Calculated properties

TaW2N3 (P-6m2); AM05; density of states within about 0.2 eV of the Fermi level 0.417 states/eV per atom